Formula & Case & Method & Remark & Result \\
\hline
α-cristobalite SiO2(101) with 4.9 single Si-OH groups per nm² & etch step (*NH)2(*O)SiF + HF(g) + H2O(g) → (*NH)(*O)SiF2···*NH2 + H2O(g) (HF adding across the Si-N back bond, with H2O as the proton's relay; NH in place of two of the site's O neighbours), 1.63 nm² cell & r2SCAN+rVV10 & - & zero-point correction to the activation barrier (from the adsorbed state) -0.03 eV; zero-point correction to the transition-state energy (relative to the separated reactants) 0.16 eV; zero-point correction to the co-adsorption energy of both molecules before reaction 0.20 eV; zero-point correction to the reaction energy (from the separated reactants to the separated products) 0.17 eV \\
O vacancy in amorphous Ga–Zn–O with a cation ratio Ga:Zn of 5:1 & 174-atom sample no. 7, Fermi level at the conduction band minimum, against ½O2 & HSE06 hybrid DFT & a learned potential made the glass; not checked against measurements & formation energy at the most stable site (charge +2) 3.72 eV; formation energy at the most stable site (charge 0) 2.96 eV \\
non-crystalline Ga2O3 & O atom (neighbours Ga at 1.83 Å (which has 4 O), Ga at 1.93 Å (5 O), Ga at 1.96 Å (4 O); 1.99 Å from the defect) at an O vacancy (charge +1; the missing O was bonded to 3 Ga; nearest metals Ga at 1.6 Å, Ga at 1.9 Å, Ga at 2.3 Å, Ga at 3.0 Å and Ga at 3.7 Å) & HSE06 on r2SCAN geometries & not checked against measurements; a learned potential made the glass; this form is never the stable one in HSE06 & isotropic ¹⁷O hyperfine coupling -66.0 MHz; principal ¹⁷O hyperfine value (smallest in size) -56.2 MHz; principal ¹⁷O hyperfine value (middle in size) -56.6 MHz; principal ¹⁷O hyperfine value (largest in size) -85.1 MHz \\
Mg solute at the Σ17 (530)[001] symmetrical tilt GB in bcc Mo & substituting on the most compressed Mo site, one solute atom per 0.87 nm² & r2SCAN meta-GGA & this method missed its lab check & segregation energy from a substitutional site in bulk Mo (negative if bound) 0.15 eV \\